1. Sr3TiO5 (100) surface (No. 140): band alignment in G0W0 (on r²SCAN's bands) (remark: the crystal distorts in a learned potential) quasiparticle ionisation energy (IE) from G_0W_0 3.17 eV, G0W0 electron affinity -2.29 eV
2. BaS3 (barium trisulfide) (No. 113), (101)-oriented surface: G₀W₀@r²SCAN, with the vacuum from r²SCAN (remark: about 1.3 eV more on a face of like energy) quasiparticle ionisation energy (IE) from G_0W_0 5.65 eV, G0W0 electron affinity 2.62 eV